compound	space group	system	theory	result
magnesium titanium nitride MgTiN2	Pmmn, No. 59	-	hybrid DFT (HSE06)	energy of formation -1.12 eV/atom
SmOBr	R-3m, No. 166	temperature: 300	Boltzmann equation in r2SCAN+rVV10	mean lattice thermal conductivity at 300 K by the Boltzmann equation in r2SCAN 11.10 W/(m K); lattice thermal conductivity in its worst direction at 300 K by the Boltzmann equation in r2SCAN 1.52 W/(m K); ratio of the lattice thermal conductivity in r2SCAN with dispersion forces at 300 K in the best direction to that in the worst 10.4; mean width of the phonons, as a share of their frequency, in r2SCAN with dispersion forces at 300 K 1.0 %; share of the lattice thermal conductivity that is tunnelling between modes at 300 K by the Boltzmann equation in r2SCAN 1 %